amorphous ternary oxide containing indium and zinc in a mole ratio of 1 to 3, Zn atom (bonded to 4 O; 3.01 Å from the defect) at an O vacancy holding one H (charge +1; as H on metal; the missing O was bonded to 2 In and 2 Zn; nearest metals Zn at 1.8 Å, In at 2.2 Å, In at 2.4 Å, Zn at 2.6 Å and Zn at 3.0 Å) by r2SCAN (remark: such values missed their lab check; a learned potential made the glass; the sign means little, as η is near 1) → zinc-67 quadrupolar coupling C_Q -14.3 MHz, quadrupolar asymmetry 0.91
amorphous InGaZnO4, Zn atom (bonded to 4 O; 3.80 Å from the defect) at interstitial H (charge +1; as a hydroxyl; nearest metals Zn at 2.2 Å, Ga at 2.3 Å, In at 2.4 Å, In at 2.6 Å and Zn at 2.7 Å) by r2SCAN (remark: such values missed their lab check; a learned potential made the glass) → zinc-67 quadrupolar coupling C_Q -20.1 MHz, quadrupolar asymmetry 0.84
amorphous 1:1:2 indium-gallium-zinc oxide, Zn atom (bonded to 4 O; 2.74 Å from the defect) at an O vacancy holding one H (charge -1; as H on metal; the missing O was bonded to 2 In and 2 Zn; nearest metals Zn at 1.6 Å, In at 1.9 Å, Zn at 2.3 Å, In at 2.8 Å and Zn at 3.5 Å) by r2SCAN (remark: such values missed their lab check; a learned potential made the glass; metals trap two of the electrons, and in HSE06 such forms are almost never as stable as charge +1) → zinc-67 quadrupolar coupling C_Q 19.5 MHz, quadrupolar asymmetry 0.54
amorphous Ga-Zn oxide (Ga:Zn = 1:5), Zn atom (bonded to 4 O; 2.81 Å from the defect) at an O vacancy (charge 0; the missing O was bonded to 4 Zn; nearest metals Zn at 1.5 Å, Zn at 1.7 Å, Zn at 2.0 Å, Zn at 2.1 Å and Zn at 2.8 Å) by HSE06 on r2SCAN geometries (remark: such values missed their lab check; a learned potential made the glass) → zinc-67 quadrupolar coupling C_Q -17.1 MHz